Computed values

According to rev-vdW-DF2, Ag2 La1 Y3 (P4/mmm, No. 123) has a density of states within about 0.2 eV of the Fermi level of 1.143 states/eV per atom.
According to r2SCAN+D3(BJ), Cd2 Mg1 S3 (P3̄m1, No. 164) (+4.5% biaxial strain parallel to (0001)) has an energy relative to the unstrained cell of 34.18 meV/atom and a mean in-plane stress, positive in tension of 6.046 GPa.
At the LDA (VWN) level, Mo1 S1 Se3 Ti1 (P3m1, No. 156) shows a density of states within about 0.2 eV of the Fermi level of 0.337 states/eV per atom.
According to MACE-MPA-0 (machine-learned potential), Ag1 As1 Ca2 (Fm3̄m, No. 225) (remark: without LO-TO splitting) has a highest zone-center phonon frequency of 166 cm-1.
At the HISS level, ZnHg4Te5 (R3m) shows a calculated smallest direct gap of 0.548 eV.
According to PBEsol, ordered Cs₁.₅Rb₀.₅Te (P4̄m2, No. 115) (remark: without LO-TO splitting) has a highest zone-center phonon frequency of 80 cm-1.
According to PBEsol, K2CaGeO4 (I-4) (remark: doubtful) has a hole mass (harmonic mean over directions) of 4.333 m_e.
According to PBEsol, Li2TiTeO6 (R3) has a volume of 10.7 Å³/atom.
At the r2SCAN level, Ba1 Cu4 P2 (R3̄m, No. 166) shows a formation energy of -0.45 eV/atom.
According to PBEsol, Ag1 Ga2 Pd1 Ti2 (P6̄m2, No. 187) has an elastic constant C33 of 205.8 GPa, an elastic constant C44 of 42.43 GPa, a Drude plasma energy (mean over directions) of 4.616 eV, a Drude plasma energy (in the basal plane) of 2.781 eV, a Drude plasma energy (along c) of 6.962 eV and a resistivity times mean free path, ρλ (mean over directions) of 9.756 10⁻¹⁶ Ω m².
At the r2SCAN+rVV10 level, Al3 Cu1 Ni2 (Cmmm, No. 65) (external pressure of 5 GPa) shows a volume of 11.7 Å³/atom.
At the PBEsol level, N1 Zn1 Zr2 (R3̄m, No. 166) shows a formation energy of -1.07 eV/atom.